monoclinic Ge2 Hf1 O8 Zr1 [C2] by HSE06@PBE → theoretical widest gap near the Fermi level 6.091 eV, theoretical gap between filled and empty levels 6.091 eV
Suzuki-type Li6MgCl8 [Fm-3m] by HSEsol → theoretical widest gap near the Fermi level 7.443 eV, theoretical gap between filled and empty levels 7.443 eV
orthorhombic Ge7 Si1 [Amm2] by MS2 → theoretical widest gap near the Fermi level 0.546 eV, theoretical gap between filled and empty levels 0.546 eV
Mo1 O3, ultrathin sheet by HSEsol → theoretical widest gap near the Fermi level 3.186 eV, theoretical gap between filled and empty levels 3.186 eV
rhombohedral F12 O1 Rb2 Zr3 [R-3m], potassium-on-rubidium substitution (site 3 of 3), substituted fraction x = 1/4 by PBE0@PBE → theoretical widest gap near the Fermi level 8.801 eV, theoretical gap between filled and empty levels 8.801 eV
Y2AlInN4 [R3m], neutral Y interstitial, 32-atom cell by GGA-PBE → theoretical widest gap near the Fermi level 1.042 eV, theoretical gap between filled and empty levels 0.000 eV
AgTcO4 [I41/a], neutral Ag vacancy, 24-atom cell by HSE → theoretical widest gap near the Fermi level 2.211 eV, theoretical gap between filled and empty levels 0.000 eV, net spin moment of the cell 1 μB, largest spin moment on one atom 0.193 μB
tetragonal Mg2 N4 Si1 Sn1 [I-4], boron-on-silicon substitution, substituted fraction x = 1/4 by LDA → theoretical widest gap near the Fermi level 1.976 eV, theoretical gap between filled and empty levels 0.000 eV